Relaxed structures from a DFT study of these cases:
- a 2-atom Fe cluster on Si(111), with one CH3 on each top Si atom
- a single Fe adatom on Si(111), with one CH3 on each top Si atom
- a 3-atom Fe cluster on Si(111), with one CH3 on each top Si atom
- a 4-atom Fe cluster on Si(111), with one CH3 on each top Si atom
- a 5-atom Fe cluster on Si(111), with one CH3 on each top Si atom
- a 6-atom Fe cluster on Si(111), with one CH3 on each top Si atom

They can include metastable forms and reference structures, such as a clean host or a free molecule. Learned potentials proposed many of the starting structures, and made any amorphous part.

A slab (C9Fe2H36Si54), relaxed in r2SCAN+rVV10 with the first 27 atoms held:
101
Lattice="11.531 0 0 -5.7655 9.9861 0 0 0 29.4" pbc="T T F"
H 1.919 1.111 2
H 5.762 1.111 2
H 9.606 1.111 2
H -0.003 4.44 2
H 3.841 4.44 2
H 7.684 4.44 2
H -1.925 7.769 2
H 1.919 7.769 2
H 5.762 7.769 2
Si 1.919 1.111 3.496
Si 5.762 1.111 3.496
Si 9.606 1.111 3.496
Si -0.003 4.44 3.496
Si 3.841 4.44 3.496
Si 7.684 4.44 3.496
Si -1.925 7.769 3.496
Si 1.919 7.769 3.496
Si 5.762 7.769 3.496
Si 3.841 0.002 4.28
Si 7.684 0.002 4.28
Si 11.528 0.002 4.28
Si 1.919 3.33 4.28
Si 5.762 3.33 4.28
Si 9.606 3.33 4.28
Si -0.003 6.659 4.28
Si 3.841 6.659 4.28
Si 7.684 6.659 4.28
Si -0.001 0.007 6.627
Si 3.784 0.035 6.619
Si 7.662 0.015 6.622
Si 1.915 3.326 6.627
Si 5.761 3.33 6.631
Si 9.601 3.333 6.628
Si -0.026 6.672 6.621
Si 3.852 6.652 6.611
Si 7.683 6.66 6.631
Si -0.009 2.224 7.412
Si 3.84 2.24 7.42
Si 7.681 2.22 7.414
Si 1.904 5.537 7.391
Si 5.782 5.537 7.42
Si -1.926 5.552 7.414
Si -3.864 8.87 7.42
Si -0.079 8.923 7.378
Si 3.845 8.896 7.392
Fe 1.833 7.819 8.137
Fe 3.929 6.605 8.995
Si 0.013 2.21 9.758
Si 3.852 2.221 9.763
Si 7.694 2.203 9.757
Si -1.901 5.55 9.756
Si 1.917 5.526 9.767
Si 5.853 5.494 9.782
Si -3.842 8.868 9.762
Si -0.009 8.883 9.751
Si 3.864 8.891 9.768
Si 5.773 1.106 10.541
Si 9.618 1.11 10.546
Si 0.006 4.427 10.547
Si 3.874 4.431 10.549
Si 5.785 7.747 10.549
Si -1.914 7.762 10.539
Si 1.933 1.103 10.55
Si 7.752 4.403 10.578
Si 1.918 7.767 10.555
C 5.767 1.106 12.447
C 9.619 1.094 12.45
C -1.92 7.766 12.445
C 1.928 1.11 12.456
C 0.014 4.435 12.45
C 7.717 4.419 12.48
C 3.864 4.482 12.456
C 5.74 7.734 12.456
C 1.942 7.753 12.461
H 6.381 0.293 12.838
H 10.224 0.27 12.83
H 0.916 0.987 12.846
H 4.755 0.982 12.836
H 8.606 0.98 12.841
H 6.162 2.045 12.838
H 10.032 2.024 12.844
H 2.324 2.051 12.842
H 0.633 3.626 12.842
H -0.997 4.306 12.842
H 0.406 5.379 12.833
H 4.317 5.4 12.832
H 2.54 6.919 12.832
H -1.311 6.95 12.838
H -2.935 7.647 12.831
H 0.926 7.642 12.844
H 4.717 7.674 12.83
H -1.519 8.703 12.835
H 6.184 8.655 12.842
H 2.541 0.299 12.853
H 4.434 3.64 12.852
H 8.316 3.6 12.883
H 6.697 4.303 12.85
H 2.849 4.416 12.851
H 8.117 5.356 12.871
H 6.302 6.893 12.865
H 2.359 8.681 12.855

A slab (C9Fe2H36Si54), relaxed in PBEsol with the first 27 atoms held:
101
Lattice="11.531 0 0 -5.7655 9.9861 0 0 0 29.4" pbc="T T F"
H 1.919 1.111 2
H 5.762 1.111 2
H 9.606 1.111 2
H -0.003 4.44 2
H 3.841 4.44 2
H 7.684 4.44 2
H -1.925 7.769 2
H 1.919 7.769 2
H 5.762 7.769 2
Si 1.919 1.111 3.496
Si 5.762 1.111 3.496
Si 9.606 1.111 3.496
Si -0.003 4.44 3.496
Si 3.841 4.44 3.496
Si 7.684 4.44 3.496
Si -1.925 7.769 3.496
Si 1.919 7.769 3.496
Si 5.762 7.769 3.496
Si 3.841 0.002 4.28
Si 7.684 0.002 4.28
Si 11.528 0.002 4.28
Si 1.919 3.33 4.28
Si 5.762 3.33 4.28
Si 9.606 3.33 4.28
Si -0.003 6.659 4.28
Si 3.841 6.659 4.28
Si 7.684 6.659 4.28
Si -0.001 0.005 6.622
Si 3.771 0.041 6.61
Si 1.918 3.325 6.623
Si 5.761 3.33 6.627
Si 9.603 3.332 6.625
Si -0.017 6.686 6.622
Si 3.837 6.66 6.612
Si 7.682 6.658 6.628
Si 1.888 9.985 6.623
Si -0.008 2.223 7.405
Si 3.842 2.242 7.411
Si 7.684 2.213 7.407
Si 1.911 5.539 7.379
Si 5.777 5.539 7.422
Si -1.919 5.553 7.406
Si -3.866 8.866 7.41
Si -0.098 8.933 7.358
Si 3.847 8.887 7.382
Fe 1.805 7.833 8.101
Fe 3.969 6.585 9.001
Si 0.019 2.204 9.748
Si 3.858 2.22 9.749
Si 7.701 2.198 9.745
Si -1.889 5.546 9.744
Si 1.922 5.528 9.727
Si -3.839 8.86 9.748
Si 0.009 8.873 9.712
Si 3.863 8.887 9.729
Si 5.886 5.474 9.761
Si 1.94 1.097 10.536
Si 5.782 1.096 10.519
Si 9.622 1.101 10.531
Si 0.019 4.424 10.531
Si 3.893 4.447 10.507
Si 5.777 7.724 10.506
Si -1.899 7.758 10.517
Si 1.945 7.75 10.515
Si 7.774 4.393 10.575
C 1.935 1.105 12.441
C 5.772 1.091 12.425
C 9.622 1.077 12.434
C 0.032 4.435 12.434
C 3.87 4.506 12.413
C 1.953 7.738 12.42
C 5.723 7.721 12.414
C -1.906 7.765 12.422
C 7.734 4.41 12.476
H 2.588 0.313 12.839
H 6.429 0.299 12.819
H 10.263 0.266 12.814
H 0.92 0.939 12.833
H 4.756 0.918 12.813
H 8.605 0.925 12.827
H 10.007 2.029 12.832
H 2.297 2.071 12.828
H 6.126 2.057 12.818
H 0.691 3.645 12.827
H 4.462 3.667 12.814
H -0.982 4.261 12.828
H 6.708 4.252 12.844
H 2.846 4.419 12.808
H 0.387 5.403 12.819
H 4.309 5.441 12.792
H 2.579 6.916 12.798
H 6.305 6.885 12.832
H -1.26 6.966 12.82
H -2.926 7.603 12.805
H 0.927 7.595 12.795
H 4.691 7.644 12.788
H -1.541 8.726 12.815
H 2.341 8.689 12.817
H 6.153 8.66 12.796
H 8.37 3.608 12.884
H 8.097 5.372 12.868

A slab (C9Fe2H36Si54), relaxed in rev-vdW-DF2 with the first 27 atoms held:
101
Lattice="11.531 0 0 -5.7655 9.9861 0 0 0 29.4" pbc="T T F"
H 1.919 1.111 2
H 5.762 1.111 2
H 9.606 1.111 2
H -0.003 4.44 2
H 3.841 4.44 2
H 7.684 4.44 2
H -1.925 7.769 2
H 1.919 7.769 2
H 5.762 7.769 2
Si 1.919 1.111 3.496
Si 5.762 1.111 3.496
Si 9.606 1.111 3.496
Si -0.003 4.44 3.496
Si 3.841 4.44 3.496
Si 7.684 4.44 3.496
Si -1.925 7.769 3.496
Si 1.919 7.769 3.496
Si 5.762 7.769 3.496
Si 3.841 0.002 4.28
Si 7.684 0.002 4.28
Si 11.528 0.002 4.28
Si 1.919 3.33 4.28
Si 5.762 3.33 4.28
Si 9.606 3.33 4.28
Si -0.003 6.659 4.28
Si 3.841 6.659 4.28
Si 7.684 6.659 4.28
Si 0.001 0.006 6.633
Si 3.774 0.04 6.623
Si 7.655 0.007 6.632
Si 1.917 3.324 6.634
Si 5.762 3.328 6.638
Si 9.604 3.332 6.637
Si -0.022 6.681 6.631
Si 3.847 6.654 6.624
Si 7.685 6.66 6.639
Si -0.007 2.223 7.429
Si 3.841 2.241 7.436
Si 7.685 2.216 7.433
Si 1.908 5.534 7.404
Si 5.786 5.534 7.444
Si -1.921 5.552 7.432
Si -3.865 8.868 7.435
Si -0.095 8.932 7.386
Si 3.85 8.894 7.405
Fe 1.813 7.83 8.137
Fe 3.965 6.586 9.034
Si 0.018 2.207 9.783
Si 3.856 2.221 9.784
Si 7.702 2.197 9.782
Si -1.891 5.546 9.781
Si 1.918 5.526 9.775
Si 5.885 5.475 9.801
Si -3.84 8.864 9.783
Si -0.002 8.879 9.758
Si 3.863 8.891 9.775
Si 1.938 1.099 10.578
Si 5.78 1.101 10.566
Si 9.623 1.103 10.578
Si 0.015 4.425 10.578
Si 3.889 4.442 10.558
Si 7.772 4.392 10.623
Si 5.781 7.729 10.557
Si -1.906 7.758 10.563
Si 1.932 7.759 10.571
C 1.934 1.108 12.495
C 5.772 1.097 12.482
C 9.625 1.083 12.492
C 0.025 4.434 12.492
C 7.734 4.408 12.534
C 3.868 4.493 12.475
C 5.735 7.727 12.475
C -1.913 7.763 12.479
C 1.94 7.751 12.488
H 2.573 0.307 12.893
H 6.414 0.297 12.876
H 10.252 0.264 12.873
H 4.756 0.942 12.872
H 8.608 0.946 12.886
H 0.918 0.958 12.887
H 10.023 2.027 12.892
H 2.31 2.066 12.882
H 6.141 2.055 12.876
H 0.673 3.639 12.886
H 4.45 3.649 12.874
H 8.356 3.6 12.947
H -0.988 4.274 12.889
H 6.708 4.268 12.903
H 2.845 4.415 12.869
H 0.393 5.396 12.877
H 4.313 5.422 12.857
H 8.11 5.364 12.927
H 2.559 6.924 12.866
H 6.309 6.887 12.891
H -1.281 6.957 12.876
H -2.933 7.617 12.864
H 0.917 7.619 12.867
H 4.705 7.659 12.852
H -1.534 8.717 12.873
H 2.338 8.695 12.883
H 6.174 8.66 12.858

A slab (C9Fe2H36Si54, net moment 4 μB), relaxed in PBEsol with the first 27 atoms held:
101
Lattice="11.531 0 0 -5.7655 9.9861 0 0 0 29.4" pbc="T T F"
H 1.919 1.111 2
H 5.762 1.111 2
H 9.606 1.111 2
H -0.003 4.44 2
H 3.841 4.44 2
H 7.684 4.44 2
H -1.925 7.769 2
H 1.919 7.769 2
H 5.762 7.769 2
Si 1.919 1.111 3.496
Si 5.762 1.111 3.496
Si 9.606 1.111 3.496
Si -0.003 4.44 3.496
Si 3.841 4.44 3.496
Si 7.684 4.44 3.496
Si -1.925 7.769 3.496
Si 1.919 7.769 3.496
Si 5.762 7.769 3.496
Si 3.841 0.002 4.28
Si 7.684 0.002 4.28
Si 11.528 0.002 4.28
Si 1.919 3.33 4.28
Si 5.762 3.33 4.28
Si 9.606 3.33 4.28
Si -0.003 6.659 4.28
Si 3.841 6.659 4.28
Si 7.684 6.659 4.28
Si 3.843 0.001 6.622
Si -1.923 3.329 6.629
Si 1.924 3.339 6.633
Si 5.758 3.338 6.633
Si 0.007 6.659 6.632
Si 3.84 6.656 6.555
Si 7.674 6.655 6.633
Si 1.93 9.979 6.633
Si 5.761 9.977 6.632
Si 0 2.218 7.408
Si 3.84 2.22 7.392
Si 7.684 2.22 7.408
Si 1.918 5.55 7.436
Si 5.761 5.547 7.438
Si -1.923 5.55 7.408
Si -3.843 8.874 7.391
Si 0.001 8.88 7.39
Si 3.846 8.877 7.436
Fe 3.843 6.669 8.782
Si 3.837 2.189 9.734
Si -3.813 8.886 9.733
Si -0.021 8.897 9.732
Si -0.003 2.219 9.758
Si 7.688 2.225 9.758
Si -1.919 5.545 9.758
Si 1.882 5.539 9.79
Si 5.789 5.514 9.793
Si 3.863 8.92 9.791
Si 1.913 1.105 10.541
Si 5.768 1.119 10.541
Si 3.83 4.38 10.521
Si -1.911 7.761 10.541
Si 1.883 7.805 10.508
Si 5.821 7.786 10.514
Si 9.606 1.132 10.578
Si -0.015 4.427 10.577
Si 7.705 4.433 10.578
Fe 3.844 6.662 11.139
C 1.915 1.074 12.448
C 5.742 1.13 12.448
C 5.776 7.725 12.445
C -1.883 7.778 12.447
C 1.966 7.789 12.439
C 9.594 1.14 12.483
C -0.016 4.412 12.482
C 3.804 4.445 12.45
C 7.717 4.44 12.484
H 2.55 0.258 12.827
H 0.895 0.921 12.834
H 4.718 0.989 12.829
H 6.122 2.089 12.834
H 4.582 3.773 12.846
H 2.82 4.138 12.836
H -1.236 6.973 12.831
H 6.542 7.035 12.829
H 1.001 7.434 12.835
H -1.497 8.737 12.827
H 5.955 8.737 12.843
H 2.178 8.797 12.825
H 6.373 0.325 12.858
H 10.209 0.317 12.881
H 8.569 1.017 12.868
H 2.295 2.022 12.86
H 9.997 2.087 12.876
H 0.597 3.581 12.867
H 8.332 3.615 12.877
H -1.038 4.295 12.876
H 6.697 4.322 12.881
H 0.397 5.352 12.88
H 4.026 5.441 12.904
H 8.127 5.388 12.868
H 2.726 7.108 12.896
H 4.807 7.403 12.902
H -2.892 7.628 12.862

A slab (C9Fe2H36Si54, net moment 4 μB), relaxed in rev-vdW-DF2 with the first 27 atoms held:
101
Lattice="11.531 0 0 -5.7655 9.9861 0 0 0 29.4" pbc="T T F"
H 1.919 1.111 2
H 5.762 1.111 2
H 9.606 1.111 2
H -0.003 4.44 2
H 3.841 4.44 2
H 7.684 4.44 2
H -1.925 7.769 2
H 1.919 7.769 2
H 5.762 7.769 2
Si 1.919 1.111 3.496
Si 5.762 1.111 3.496
Si 9.606 1.111 3.496
Si -0.003 4.44 3.496
Si 3.841 4.44 3.496
Si 7.684 4.44 3.496
Si -1.925 7.769 3.496
Si 1.919 7.769 3.496
Si 5.762 7.769 3.496
Si 3.841 0.002 4.28
Si 7.684 0.002 4.28
Si 11.528 0.002 4.28
Si 1.919 3.33 4.28
Si 5.762 3.33 4.28
Si 9.606 3.33 4.28
Si -0.003 6.659 4.28
Si 3.841 6.659 4.28
Si 7.684 6.659 4.28
Si 3.841 0.001 6.635
Si 1.921 3.339 6.643
Si 5.757 3.335 6.643
Si 9.606 3.33 6.641
Si 0.004 6.661 6.643
Si 3.84 6.659 6.567
Si 7.676 6.656 6.643
Si 1.925 9.982 6.643
Si 5.761 9.981 6.643
Si -0.002 2.22 7.434
Si 3.837 2.221 7.416
Si 7.683 2.221 7.434
Si -1.924 5.55 7.434
Si -3.846 8.874 7.416
Si 0 8.88 7.416
Si 1.909 5.547 7.457
Si 5.768 5.543 7.457
Si 3.843 8.888 7.456
Fe 3.837 6.663 8.805
Si -0.008 2.219 9.794
Si 3.832 2.191 9.768
Si 7.685 2.227 9.794
Si -1.92 5.545 9.794
Si 1.877 5.54 9.827
Si 5.79 5.514 9.827
Si -3.817 8.884 9.768
Si -0.02 8.898 9.768
Si 3.858 8.921 9.826
Si 1.909 1.103 10.581
Si 5.762 1.121 10.581
Si 9.601 1.131 10.62
Si -0.016 4.426 10.62
Si 3.832 4.373 10.58
Si 7.704 4.435 10.62
Si -1.912 7.763 10.58
Si 1.872 7.807 10.579
Si 5.822 7.793 10.577
Fe 3.848 6.652 11.173
C 1.91 1.072 12.498
C 5.736 1.135 12.497
C 9.589 1.137 12.537
C -0.013 4.417 12.536
C 3.805 4.407 12.524
C 7.711 4.444 12.536
C -1.888 7.78 12.497
C 1.913 7.817 12.523
C 5.801 7.752 12.521
H 2.524 0.244 12.879
H 6.347 0.32 12.91
H 10.183 0.3 12.933
H 0.889 0.943 12.884
H 4.712 1.017 12.879
H 8.564 1.038 12.922
H 2.31 2.008 12.912
H 6.135 2.084 12.884
H 10.013 2.07 12.933
H 0.582 3.577 12.923
H 8.302 3.609 12.936
H 4.562 3.709 12.911
H 2.816 4.118 12.903
H -1.032 4.325 12.936
H 6.688 4.354 12.93
H 0.422 5.348 12.929
H 8.14 5.38 12.921
H -1.263 6.963 12.884
H 6.551 7.045 12.903
H 0.922 7.53 12.907
H -2.899 7.653 12.909
H -1.483 8.728 12.879
H 2.174 8.814 12.901
H 6.017 8.758 12.908
H 4.05 5.388 12.989
H 2.624 7.101 12.99
H 4.83 7.465 12.982

A slab (C9Fe3H36Si54, net moment 6 μB), relaxed in r2SCAN+rVV10 with the first 27 atoms held:
102
Lattice="11.531 0 0 -5.7655 9.9861 0 0 0 29.4" pbc="T T F"
H 1.919 1.111 2
H 5.762 1.111 2
H 9.606 1.111 2
H -0.003 4.44 2
H 3.841 4.44 2
H 7.684 4.44 2
H -1.925 7.769 2
H 1.919 7.769 2
H 5.762 7.769 2
Si 1.919 1.111 3.496
Si 5.762 1.111 3.496
Si 9.606 1.111 3.496
Si -0.003 4.44 3.496
Si 3.841 4.44 3.496
Si 7.684 4.44 3.496
Si -1.925 7.769 3.496
Si 1.919 7.769 3.496
Si 5.762 7.769 3.496
Si 3.841 0.002 4.28
Si 7.684 0.002 4.28
Si 11.528 0.002 4.28
Si 1.919 3.33 4.28
Si 5.762 3.33 4.28
Si 9.606 3.33 4.28
Si -0.003 6.659 4.28
Si 3.841 6.659 4.28
Si 7.684 6.659 4.28
Si 0.024 0.009 6.628
Si 7.646 0.014 6.622
Si -1.925 3.336 6.632
Si 1.899 3.328 6.646
Si 5.767 3.332 6.635
Si 3.842 6.606 6.606
Si -3.834 6.658 6.632
Si -0.003 6.662 6.635
Si -1.933 9.979 6.633
Si 3.835 8.853 7.212
Si 3.835 2.217 7.392
Si 7.693 2.23 7.434
Si -1.916 5.55 7.437
Si 1.912 5.555 7.432
Si 5.78 5.554 7.42
Si -0.021 8.872 7.446
Si -0.03 2.22 7.458
Si -3.837 8.859 7.452
Si 3.904 8.921 9.49
Si 3.818 2.245 9.729
Si -0.078 2.258 9.831
Si 7.673 2.261 9.798
Si -1.89 5.529 9.795
Si 5.776 5.538 9.769
Si 1.938 5.597 9.785
Si -3.743 8.795 9.817
Si -0.027 8.895 9.814
Fe 1.977 9.976 10.179
Fe 5.762 9.954 10.313
Si 3.844 4.449 10.538
Si 1.997 1.093 10.616
Si 5.671 1.159 10.609
Si 0.049 4.46 10.593
Si 7.7 4.453 10.583
Si -1.862 7.724 10.641
Si 5.821 7.679 10.69
Si 2.072 7.759 10.681
Si 9.601 1.206 10.879
Fe 3.97 8.845 11.663
C 3.902 4.42 12.441
C 5.708 1.121 12.52
C 2.032 1.164 12.526
C 7.689 4.491 12.486
C 0.059 4.563 12.491
C -1.936 7.75 12.54
C 5.764 7.588 12.634
C 2.026 7.672 12.626
C 9.614 1.476 12.796
H 4.905 4.164 12.786
H 7.29 5.439 12.847
H -0.15 5.586 12.808
H 5.173 0.248 12.898
H 1.407 0.372 12.95
H 6.742 1.049 12.87
H 3.041 1.058 12.928
H 1.625 2.117 12.869
H 3.207 3.69 12.857
H 7.072 3.688 12.895
H -0.696 3.914 12.932
H 1.032 4.28 12.896
H 8.699 4.382 12.882
H 3.654 5.4 12.851
H -2.596 6.964 12.909
H -2.316 8.71 12.891
H 5.262 2.013 12.964
H 1.985 6.645 12.992
H 5.488 6.602 13.008
H -0.952 7.593 12.984
H 6.748 7.862 13.021
H 1.142 8.212 12.97
H -0.922 1.774 13.13
H 8.889 2.23 13.108
H 2.867 8.143 13.194
H 5.091 8.32 13.161
H 9.352 0.56 13.349

A slab (C9Fe3H36Si54, net moment 6 μB), relaxed in r2SCAN+rVV10 with the first 27 atoms held:
102
Lattice="11.531 0 0 -5.7655 9.9861 0 0 0 29.4" pbc="T T F"
H 1.919 1.111 2
H 5.762 1.111 2
H 9.606 1.111 2
H -0.003 4.44 2
H 3.841 4.44 2
H 7.684 4.44 2
H -1.925 7.769 2
H 1.919 7.769 2
H 5.762 7.769 2
Si 1.919 1.111 3.496
Si 5.762 1.111 3.496
Si 9.606 1.111 3.496
Si -0.003 4.44 3.496
Si 3.841 4.44 3.496
Si 7.684 4.44 3.496
Si -1.925 7.769 3.496
Si 1.919 7.769 3.496
Si 5.762 7.769 3.496
Si 3.841 0.002 4.28
Si 7.684 0.002 4.28
Si 11.528 0.002 4.28
Si 1.919 3.33 4.28
Si 5.762 3.33 4.28
Si 9.606 3.33 4.28
Si -0.003 6.659 4.28
Si 3.841 6.659 4.28
Si 7.684 6.659 4.28
Si 0.034 0.024 6.612
Si 3.858 0 6.63
Si 7.675 0.02 6.627
Si 1.905 3.314 6.649
Si 5.776 3.318 6.636
Si 9.597 3.339 6.635
Si 3.854 6.612 6.612
Si -3.845 6.674 6.632
Si -0.012 6.672 6.629
Si 3.866 8.862 7.22
Si 3.847 2.22 7.404
Si 1.899 5.545 7.403
Si 5.792 5.532 7.428
Si -1.928 5.559 7.426
Si -3.832 8.89 7.413
Si 0.009 8.878 7.437
Si -0.04 2.22 7.466
Si 7.7 2.232 7.472
Fe 3.856 6.744 9.165
Si 3.697 9.061 9.481
Si 3.813 2.248 9.744
Si -0.089 2.187 9.839
Si 7.701 2.299 9.839
Si 1.858 5.508 9.75
Si -1.915 5.619 9.779
Si 5.81 5.551 9.784
Si -3.862 8.916 9.755
Si 0.009 8.938 9.795
Fe 7.739 0.072 10.492
Si 3.852 4.459 10.532
Si 5.698 7.862 10.474
Si 1.895 1.144 10.55
Si -0.046 4.429 10.573
Si 7.727 4.493 10.624
Si 1.883 7.686 10.612
Si -1.925 7.843 10.575
Si 5.722 1.257 10.651
Si 9.646 1.141 10.978
Fe 3.793 8.693 11.627
C 3.921 4.486 12.436
C 5.753 7.821 12.443
C 1.937 1.149 12.456
C 7.691 4.537 12.527
C 0.02 4.569 12.468
C -2.007 7.804 12.478
C 5.652 1.171 12.563
C 1.945 7.539 12.571
H 6.763 8.115 12.727
H 2.935 0.924 12.833
H 1.65 2.13 12.839
H 4.916 4.195 12.775
H 3.72 5.484 12.824
H -0.159 5.601 12.77
H 5.544 6.832 12.85
H -2.696 7.029 12.816
H 5.081 0.298 12.885
H 1.24 0.417 12.867
C 9.852 1.521 12.86
H 7.154 3.673 12.922
H 3.2 3.795 12.878
H -0.733 3.943 12.942
H 0.996 4.269 12.852
H 8.702 4.528 12.935
H 7.197 5.439 12.89
H 1.933 6.5 12.895
H -1.031 7.59 12.916
H -2.351 8.76 12.876
H 6.665 1.069 12.97
H 5.199 2.059 13.008
H 1.06 8.047 12.961
H 5.123 8.538 13.041
H 9.267 2.406 13.12
H 2.788 8.006 13.149
H -0.642 1.683 13.151
H 9.451 0.7 13.466

A slab (C9Fe3H36Si54, net moment 8 μB), relaxed in r2SCAN+rVV10 with the first 27 atoms held:
102
Lattice="11.531 0 0 -5.7655 9.9861 0 0 0 29.4" pbc="T T F"
H 1.919 1.111 2
H 5.762 1.111 2
H 9.606 1.111 2
H -0.003 4.44 2
H 3.841 4.44 2
H 7.684 4.44 2
H -1.925 7.769 2
H 1.919 7.769 2
H 5.762 7.769 2
Si 1.919 1.111 3.496
Si 5.762 1.111 3.496
Si 9.606 1.111 3.496
Si -0.003 4.44 3.496
Si 3.841 4.44 3.496
Si 7.684 4.44 3.496
Si -1.925 7.769 3.496
Si 1.919 7.769 3.496
Si 5.762 7.769 3.496
Si 3.841 0.002 4.28
Si 7.684 0.002 4.28
Si 11.528 0.002 4.28
Si 1.919 3.33 4.28
Si 5.762 3.33 4.28
Si 9.606 3.33 4.28
Si -0.003 6.659 4.28
Si 3.841 6.659 4.28
Si 7.684 6.659 4.28
Si 3.838 0.001 6.625
Si 7.672 0.017 6.626
Si 11.517 0.003 6.626
Si -1.921 3.337 6.628
Si 1.916 3.33 6.631
Si 5.762 3.316 6.619
Si -0.001 6.662 6.631
Si 3.839 6.652 6.647
Si 7.686 6.652 6.628
Si -0.007 2.221 7.413
Si 3.838 2.22 7.409
Si 7.689 2.235 7.417
Si 1.909 5.545 7.434
Si 5.771 5.521 7.402
Si -1.918 5.552 7.419
Si -3.853 8.876 7.383
Si -0.003 8.881 7.413
Si 3.817 8.889 7.403
Si -3.811 8.885 9.709
Si 0.014 2.229 9.762
Si 3.839 2.227 9.756
Si 7.68 2.269 9.769
Si 1.89 5.526 9.804
Si 5.82 5.514 9.754
Si -1.894 5.575 9.771
Si 0.023 8.907 9.761
Si 3.901 8.994 9.751
Fe 3.884 6.702 10.145
Si 1.925 1.095 10.536
Si 5.77 1.137 10.539
Si -1.909 7.796 10.538
Si 9.602 1.178 10.554
Si -0.003 4.425 10.583
Si 3.854 4.386 10.642
Si 7.724 4.479 10.58
Si 1.821 7.757 10.699
Si 5.867 7.872 10.665
Fe 3.812 8.163 12.025
Fe 4.997 6.322 12.249
C 1.863 0.994 12.437
C 5.824 1.122 12.442
C -2.119 7.781 12.43
C 9.597 1.115 12.463
C -0.001 4.357 12.484
C 7.72 4.524 12.485
C 3.853 4.138 12.571
C 1.449 7.77 12.616
H 1.219 0.16 12.731
H -3.163 7.543 12.655
H 8.897 0.357 12.838
H 6.766 0.698 12.793
H 5.743 2.131 12.845
H 3.652 3.083 12.777
H -0.683 3.586 12.845
H 7.348 5.494 12.839
H 0.489 8.269 12.758
H 5.013 0.528 12.866
H 2.852 0.812 12.861
H 10.59 0.901 12.862
H 1.467 1.909 12.881
H 9.254 2.062 12.888
H 7.101 3.733 12.912
H 0.996 4.112 12.853
H 8.73 4.415 12.885
H -0.3 5.309 12.924
H -1.486 7.042 12.92
H -1.908 8.756 12.87
H 1.394 6.757 13.015
H 4.81 4.331 13.094
H 3.081 4.732 13.063
H 2.139 8.318 13.29
C 4.593 7.361 14.011
H 4.357 8.434 14.147
H 5.618 7.294 14.408
H 3.928 6.821 14.694

A slab (C9Fe3H36Si54, net moment 2 μB), relaxed in r2SCAN+rVV10 with the first 27 atoms held:
102
Lattice="11.531 0 0 -5.7655 9.9861 0 0 0 29.4" pbc="T T F"
H 1.919 1.111 2
H 5.762 1.111 2
H 9.606 1.111 2
H -0.003 4.44 2
H 3.841 4.44 2
H 7.684 4.44 2
H -1.925 7.769 2
H 1.919 7.769 2
H 5.762 7.769 2
Si 1.919 1.111 3.496
Si 5.762 1.111 3.496
Si 9.606 1.111 3.496
Si -0.003 4.44 3.496
Si 3.841 4.44 3.496
Si 7.684 4.44 3.496
Si -1.925 7.769 3.496
Si 1.919 7.769 3.496
Si 5.762 7.769 3.496
Si 3.841 0.002 4.28
Si 7.684 0.002 4.28
Si 11.528 0.002 4.28
Si 1.919 3.33 4.28
Si 5.762 3.33 4.28
Si 9.606 3.33 4.28
Si -0.003 6.659 4.28
Si 3.841 6.659 4.28
Si 7.684 6.659 4.28
Si 0.003 0.013 6.629
Si 7.672 0.016 6.626
Si 1.916 3.294 6.617
Si 5.768 3.312 6.625
Si 9.604 3.33 6.63
Si -3.836 6.66 6.63
Si -0.033 6.672 6.617
Si 3.851 6.665 6.626
Si -1.976 9.957 6.612
Si -0.004 2.226 7.42
Si 3.847 2.152 7.39
Si 7.686 2.222 7.425
Si -1.922 5.547 7.42
Si 1.891 5.534 7.373
Si 5.799 5.541 7.415
Si -3.875 8.863 7.434
Si -0.057 8.917 7.39
Si 3.854 8.915 7.416
Fe 3.808 4.351 8.113
Fe 1.828 7.787 8.114
Fe 3.983 6.739 9.063
Si 0.032 2.245 9.762
Si 3.865 2.225 9.759
Si 7.707 2.237 9.762
Si 5.866 5.537 9.791
Si -1.883 5.57 9.761
Si 1.948 5.569 9.754
Si -3.825 8.891 9.775
Si 0.014 8.899 9.758
Si 3.887 8.975 9.791
Si 1.944 1.13 10.547
Si 5.794 1.131 10.535
Si 0.04 4.463 10.538
Si -1.895 7.782 10.545
Si 9.636 1.179 10.578
Si 3.897 4.449 10.558
Si 7.759 4.437 10.579
Si 1.954 7.809 10.558
Si 5.799 7.794 10.572
C 5.779 1.122 12.44
C 0.04 4.464 12.443
C 1.94 1.124 12.453
C 9.632 1.145 12.48
C 7.728 4.444 12.481
C 3.868 4.486 12.464
C -1.905 7.778 12.451
C 1.965 7.771 12.465
C 5.743 7.759 12.478
H 2.555 0.311 12.843
H 6.395 0.31 12.83
H 0.927 0.993 12.839
H 4.766 0.991 12.824
H 2.333 2.063 12.847
H 6.168 2.062 12.837
H 0.647 3.646 12.835
H -0.974 4.347 12.829
H 2.849 4.397 12.844
H 0.442 5.401 12.831
H 4.299 5.416 12.838
H 2.548 6.926 12.831
H -1.297 6.961 12.844
H -2.921 7.654 12.832
H 0.944 7.672 12.838
H 4.716 7.715 12.842
H -1.508 8.714 12.847
H 10.236 0.315 12.851
H 8.619 1.028 12.868
H 10.047 2.07 12.886
H 8.337 3.632 12.882
H 4.455 3.653 12.857
H 6.71 4.316 12.851
H 8.117 5.385 12.873
H 6.284 6.902 12.883
H 2.39 8.691 12.872
H 6.202 8.665 12.88
